Computed values

(0001) face of β-Si3N4 bearing 6.0 NH2 and 6.0 NH per 100 Å², reaction N-Zr(NEtMe)3* + NH3 + NH3 → N-Zr(NH2)(NEtMe)2* + HNEtMe + NH3 (co-reactant's ligand exchange; following N-H* + Zr(NEtMe)4 → N-Zr(NEtMe)3* + HNEtMe; the grafted Zr is bonded to one NH and one NH2 of the surface), 1.50 nm² supercell | r²SCAN+rVV10 (remark: this method missed its lab check on barriers; a higher saddle may lie on the way) | activation barrier (from the adsorbed state) 1.31 eV | transition-state energy (relative to the separated reactants) 0.26 eV | reverse barrier (from the adsorbed products) 0.66 eV
NH2/H-terminated AlN(10-10) (one NH2 per surface Al, one H per surface N), etch step *Al + *NH2 + HCl(g) → *Al-Cl + NH3(g) (HCl turning NH2 into NH3; once the site has reacted with 1 HCl), 0.93 nm² surface cell | HSE06-D3(BJ)//r²SCAN+rVV10 (remark: not checked against measurements; includes the relief of any strain from the step before; no saddle was found) | activation barrier (from the adsorbed state) 3.02 eV
hydroxylated (0001) slab of hexagonal La2O3 bearing 10.0 OH per square nanometer of surface, reaction O-H* + Zr(NEtMe)4 → O-Zr(NEtMe)3* + HNEtMe (first ligand exchange), 1.20 nm² surface cell | RPBE//r²SCAN+rVV10 (remark: r2SCAN+rVV10 missed its lab check on barriers; crowded by its periodic images) | activation barrier (from the adsorbed state) 0.38 eV | transition-state energy (relative to the separated reactants) 1.58 eV | reverse barrier (from the adsorbed products) 0.45 eV
otherwise H-covered Ge(001)-2×1, reaction GeH3SiH3(g) → GeH2SiH3* + H* (dissociative adsorption) at the two atoms of one dimer (bare Ge and bare Ge), 2.56 nm² cell | RPBE//r²SCAN+rVV10 (remark: r2SCAN+rVV10 missed its lab check on barriers) | activation barrier (from the adsorbed state) 0.38 eV | transition-state energy (relative to the separated reactants) 0.62 eV | reverse barrier 1.60 eV | overall barrier (largest rise from any state to a later one) 0.62 eV
α-cristobalite SiO2(101) surface with 4.9 single silanol groups/nm², reaction B-O-H* + Sn(NMe2)4 → B-O-Sn(NMe2)3* + HNMe2 (next cycle's ligand exchange; following O-H* + BCl3 → O-BCl2* + HCl and then O-BCl2* + H2O → O-BCl(OH)* + HCl and then O-BCl(OH)* + H2O → O-B(OH)2* + HCl; the grafted B is bonded to one O of the surface), 1.63 nm² supercell | RPBE//r²SCAN+rVV10 (remark: r2SCAN+rVV10 missed its lab check on barriers; a lower path may exist) | activation barrier (from the adsorbed state) 0.22 eV | transition-state energy (relative to the separated reactants) 0.29 eV | reverse barrier (from the adsorbed products) 0.77 eV | overall barrier (largest rise from any state to a later one, desorption included) 0.38 eV
bare GaSb(110) surface, etch step (*F)(*SbH)GaF2 → the surface without it + GaF3(g) (GaF3 leaving; once the site has reacted with 3 HF), 1.58 nm² surface cell | r²SCAN+rVV10 (remark: not checked against measurements; no saddle was found) | activation barrier 1.73 eV
dimerized silicon (100)-(2×1) with one Si–H bond per dimer atom, reaction Si-H* + Al(OiPr)3 → Si-Al(OiPr)2* + iPrOH (ligand exchange on a hydrogen-ended surface), 1.18 nm² supercell | HSE06-D3(BJ)//r²SCAN+rVV10 (remark: not checked against measurements; crowded by its periodic images) | activation barrier (from the adsorbed state) 0.87 eV | transition-state energy (relative to the separated reactants) -0.03 eV | reverse barrier (from the adsorbed products) 0.91 eV
hydrogenated amorphous silicon, with 10% H (modelled as H12Si108), reaction Si-H + HCl → Si-Cl + H2 of one molecule with one Si-H bond, at one 1.49 Å bond picked as typical, with the attacked Si bonded to 2 H and 2 Si, and the leaving H to 1 Si | PBE0-D3(BJ) on r²SCAN+rVV10 geometries (remark: barely checked against measurements; a learned potential made the glass; probably about 0.2 eV too low, to judge by coupled cluster on molecules) | activation barrier (from the molecule's lowest state beside the bond) 0.11 eV
2×2 Ga adatom structure of clean GaN(0001), reaction B(C2H5)3(g) → B(C2H5)2* + C2H5* (dissociative adsorption; B(C2H5)2 goes to the Ga adatom and C2H5 to the Ga rest atom) at an adatom and the nearest rest atom (bare Ga and bare Ga), 1.05 nm² surface cell | RPBE//r²SCAN+rVV10 (remark: r2SCAN+rVV10 missed its lab check on barriers) | activation barrier (from the adsorbed state) 0.80 eV | transition-state energy (relative to the separated reactants) 1.62 eV | reverse barrier 0.47 eV | overall barrier (largest rise from any state to a later one) 1.62 eV
Si0.5Ge0.5(100), with OH on each dimer's Si and H on its Ge, on alternate sides of the row, etch step (*Ge)2(*GeH)Si(OH) + HF(g) → (*Ge)2SiF(OH) + *GeH2 (HF breaking the Si-Ge dimer bond), at the Si that starts bonded to O at 1.66, Ge at 2.39, Ge at 2.39 and Ge at 2.46 Å, whose 2.46 Å bond breaks, 1.22 nm² cell | HSE06-D3(BJ)//r²SCAN+rVV10 with a ωB97M-V cluster correction (remark: r2SCAN+rVV10 missed its lab check on barriers; one random arrangement of the alloy) | activation barrier (from the adsorbed state) 1.74 eV | transition-state energy (relative to the separated reactants) 1.13 eV | reverse barrier 2.61 eV
bare tetragonal SrTiO3(001), SrO-ended, etch step CH3F(g) → CH3 (on 1 O) + F (on 2 Sr), with the surface's Ti-O parted (CH3F breaking its C-F bond), 1.21 nm² cell | rev-vdW-DF2//r²SCAN+rVV10 (remark: not checked against measurements) | activation barrier (from the adsorbed state) 1.71 eV | transition-state energy (relative to the separated reactants) 1.34 eV | reverse barrier 2.95 eV
hydroxylated HfO2 (monoclinic) (-111), 2.3 terminal + 2.3 bridging OH/nm^2, reaction O-Ta(NMe2)4* + H2O → O-Ta(NMe2)3(OH)* + HNMe2 (co-reactant's ligand exchange; following O-H* + Ta(NMe2)5 → O-Ta(NMe2)4* + HNMe2; the grafted Ta is bonded to one O and one OH of the surface), 1.31 nm² surface cell | HSE06-D3(BJ)//r²SCAN+rVV10 (remark: r2SCAN+rVV10 missed its lab check on barriers; a barrierless path may exist; the barrier may be largely the molecule's release from another site) | activation barrier (from the adsorbed state) 1.26 eV | transition-state energy (relative to the separated reactants) 0.30 eV | reverse barrier (from the adsorbed products) 0.60 eV